Computed values

thermal ALD of rhodium films on Rh(111) from RhH(PF₃)₄, with HCHO as the second reactant, doses: 10 Pa for 2 s then 100 Pa for 10 s, with 5 s purges by a mean-field microkinetic model on r2SCAN+rVV10//rev-vdW-DF2 (worse than guessing on published processes) (remark: this model missed its lab check; the slab's lower magnetic state isn't used; no growth of Rh, with solid C favoured; that may be false, as this functional puts deposition too far uphill) => net growth per cycle (GPC) of Rh at 100 °C 0.033 atoms/nm²